Computed values

When SrMg₂I₆ [C2/m] is calculated with r2SCAN+rVV10 shifted to the HSE06 gap, the onset of direct absorption at 1 per μm is 4.45 eV, the calculated onset above band gap is 0.13 eV, the onset of direct absorption at 10 per μm is 5.08 eV, the direct absorption at 589 nm is 0.00 per μm and the efficiency of an ideal solar cell 0.5 μm thick by direct absorption is 0.0 %. When SrMgNi₄ [F4̄3m] is calculated with r2SCAN, the colour CIELAB (L*) is 82, the colour CIELAB (a*) is -1, the colour CIELAB (b*) is 11 and the colour CIELAB (C*) is 11. When Ba₉Pt₂Au₄ [P3̄c1] is calculated with r2SCAN, the mean Bader charge (Ba) is 1.07 e, the mean Bader charge (Pt) is -1.82 e and the mean Bader charge (Au) is -1.49 e. When PtCu5Au6 [Immm] is calculated with r2SCAN, the resistivity times mean free path along worst axis is 10.9 ×10⁻¹⁶ Ω m².